Crystal  Symmetry  Theory  Mean atomic volume [Å^3/atom]
Y2Sc3AlN6  Cm  MACE-MPA-0+D3(BJ) (machine-learned potential)  11.9